DFT results

## H-terminated Si(100)-(2×1), one H per surface dimer atom, reaction AcOH → C2H4O2* (in which the surface's Si-Si bond parts; AcOH = acetic acid), lateral cell area: 1.18 nm²
r²SCAN+rVV10 results
remark: this method missed its lab check on barriers
energy barrier with respect to the adsorbed state: 1.55 eV
ETS − E(separated reactants): 1.19 eV

## beta-Si₃N₄ (0001) with 6.0 OH and 6.0 NH groups per nm², reaction O-H* + RuO4 → O-RuO3(OH)*, lateral cell area: 1.50 nm²
r²SCAN+rVV10 results
remark: this method missed its lab check on barriers; the slab has a lower form
energy barrier with respect to the adsorbed state: 1.29 eV
ETS − E(separated reactants): 0.80 eV

## amorphous SiO₂ with a surface OH concentration of 4.1 × 10¹⁴ cm⁻², etch step (*O)Si(OH)3 + H2O(g) → *OH + Si(OH)4(g) (H2O breaking the last Si-O back bond; once the site has reacted with 1 H2O), initial d(Si–O) = 1.61, 1.62, 1.63, 1.64 Å at one Si site, 1.45 nm² supercell
RPBE//r²SCAN+rVV10 results
remark: r2SCAN+rVV10 missed its lab check on barriers; a higher saddle may lie on the way; one patch of a glass that a learned potential made; one site of one small amorphous model; the surface is metastable, as it has a lower form
reaction barrier with respect to the adsorbed reactant: 1.69 eV
transition-state energy vs. reactants at infinite separation: 1.34 eV
reverse activation energy from the adsorbed products: 1.71 eV
maximum energy climb along the path through desorption, from any state to a later one: 1.69 eV

## H-covered Si₀.₅Ge₀.₅(100)-(2×1) in which both atoms of every dimer carry one H each, reaction Si-H* + SiH2Cl2 → Si-Cl* + SiH3Cl, lateral cell area: 1.22 nm²
optB88-vdW//r²SCAN+rVV10 results
remark: r2SCAN+rVV10 missed its lab check on barriers; one random arrangement of the alloy
energy barrier with respect to the adsorbed state: 1.37 eV
ETS − E(separated reactants): 0.97 eV